Simulation summary

Cd$_{7}$CaO$_{8}$ (space group P3m1) / evGW0@r²SCAN / computed band gap E$_{g}$ 1.09 eV
Hf$_{3}$Si$_{4}$C$_{7}$ (space group R3m) / HSE06 / computed band gap E$_{g}$ 1.61 eV
InAgMg$_{2}$Se$_{4}$ (space group I$\bar{4}$2m), under biaxial strain of +0.75% in the (100) plane / DD-r²SCANH / computed band gap E$_{g}$ 2.64 eV
Ga$_{6}$AgBa (space group P4/mmm) / vdW-DF3-opt2 / computed band gap E$_{g}$ 0.00 eV